Calculated properties

We ran a mean-field microkinetic model on rev-vdW-DF2 (worse than guessing on published processes) on three-reactant thermal ALD of rhodium on the Rh(111) facet, with a [RhCl(PF3)2]2 dose, then a HI dose, then a H2 dose (doses: 10 Pa for 2 s then 100 Pa for 10 s then 100 Pa for 10 s, with 5 s purges) (remark: this model missed its lab check; by-products leave only because the model's crowding weakens their binding; self-limited growth) and found that its net growth per cycle (GPC) of Rh at 100 °C is 1.4 atoms/nm², its net growth per cycle (GPC) of Rh at 200 °C is 4.4 atoms/nm², its net growth per cycle (GPC) of Rh at 300 °C is 7.5 atoms/nm² and its net growth per cycle (GPC) of Rh at 400 °C is 8.2 atoms/nm².